First-principles data

r2SCAN on r2SCAN+rVV10 geometries gives a W atom (in Cl2OW; bonded to O and 2 Cl, and to 2 O of the surface) of reacted WOCl4 (split into Cl2OW (on Al and O) and 2 × Cl (on Al)) on clean (0001) face of Al2O3 in the alpha phase (coverage 0.73 × 10¹⁴ cm⁻²) (remark: other products may be lower) a Bader effective charge of tungsten in the ground state of 2.74 e.